Computed values

hexagonal ordered Hf$_{0.5}$Zr$_{0.5}$Sb$_{0.5}$As$_{0.5}$ (P$\bar{6}$m2, #187), (11$\bar{2}$0) slab, 9.7 Å slab / rev-vdW-DF2 / density of states within about 0.2 eV of the Fermi energy: 0.517 states/eV per atom
AgIn4 (I4/m), (001) surface, 4.9 Å film / hybrid DFT (HSE06) (remark: doubtful) / density of states within about 0.2 eV of the Fermi energy: 0.594 states/eV per atom
CuSn$_2$, film with its surfaces parallel to the (001) planes, ≈12 Å thick, Sn → In substitution at the outermost Sn sites / DFT (LDA) / density of states within about 0.2 eV of the Fermi energy: 0.495 states/eV per atom
tetragonal AuBaMg$_2$Pt (I4mm, #107), (100) slab, 4.4 Å slab / vdW-DF3-opt1 (remark: doubtful) / density of states within about 0.2 eV of the Fermi energy: 0.651 states/eV per atom
orthorhombic Al$_4$CaNi$_2$Sc (Amm2, #38) / hybrid DFT (HSE06) / density of states within about 0.2 eV of the Fermi energy: 0.395 states/eV per atom
hexagonal Ag$_6$CaSr$_2$ (P6/mmm, #191), (10$\bar{1}$0) slab, 7.1 Å slab / SCAN+rVV10 / density of states within about 0.2 eV of the Fermi energy: 0.312 states/eV per atom
tetragonal Mo$_6$W (I4/mmm, #139), (001) slab, 11.0 Å slab / DFT (r2SCAN) / density of states within about 0.2 eV of the Fermi energy: 0.838 states/eV per atom
rhombohedral S$_2$Sc$_3$ (R$\bar{3}$c, #167), (0001) slab, 5.8 Å slab / DFT (LDA) / density of states within about 0.2 eV of the Fermi energy: 1.333 states/eV per atom